DFT results

Calculations on Ta in an interstitial position in monoclinic HfO2 (charge +2, spin 1/2, about C1 symmetry, nucleus: O with 1 Ta at 2.10 Å and 3 Hf at 2.13 to 2.21 Å, 2.1 Å from the atom with the most spin) with HSE06 yield a ¹⁷O isotropic hyperfine coupling constant of -0.81 MHz, an anisotropic part b of the ¹⁷O hyperfine interaction (A∥ = a_iso + 2b) of -5.43 MHz, a CQ(¹⁷O) of 2.04 MHz, an EFG asymmetry parameter η of 0.85, a spin-up minus spin-down electron count in the atom's Voronoi cell of 0.052 electrons and an integrated p spin density inside the atomic PAW sphere of 0.011 electrons.

Calculations on As on Si's site next to interstitial H in α-quartz SiO2 (space group P3221) (charge +1, spin 1/2, about C1 symmetry, nucleus: O with 1 Si at 1.66 Å and 1 As at 1.71 Å, 1.71 Å from the atom with the most spin) with DD-PBE0 on HSE06 geometries (remark: this charge is never the stable one) yield a ¹⁷O isotropic hyperfine coupling constant of -40.4 MHz, an anisotropic part b of the ¹⁷O hyperfine interaction (A∥ = a_iso + 2b) of -20.2 MHz, a CQ(¹⁷O) of -8.32 MHz and a spin-up minus spin-down electron count in the atom's Voronoi cell of 0.103 electrons.

With HSE06, we obtain for interstitial O next to interstitial O in alpha-Al2O3 (space group R-3c) (charge -1, spin 1/2, about C1 symmetry, nucleus: O with 3 Al at 1.80 to 1.86 Å, 2.19 Å from the atom with the most spin) (remark: this charge is never the stable one) a ¹⁷O isotropic hyperfine coupling constant of -14.7 MHz, an anisotropic part b of the ¹⁷O hyperfine interaction (A∥ = a_iso + 2b) of -9.71 MHz, a CQ(¹⁷O) of 3.94 MHz, an EFG asymmetry parameter η of 0.44, a spin-up minus spin-down electron count in the atom's Voronoi cell of 0.051 electrons and a s-projected spin magnetization within the atom's PAW sphere of 0.002 electrons.

With r2SCAN on HSE06 geometries, we obtain for Mn on Ga's site in InGaZnO4 (space group P2/m) (Ga and Zn ordered in rows, charge +1, spin 3/2, about Cs symmetry, nucleus: O with 1 Mn at 1.78 Å and 2 Zn at 2.04 Å, 1.78 Å from the atom with the most spin) (remark: in a test radical the isotropic part was over 25% off the all-electron value) a ¹⁷O isotropic hyperfine coupling constant of -4.69 MHz and an anisotropic part b of the ¹⁷O hyperfine interaction (A∥ = a_iso + 2b) of 7.06 MHz.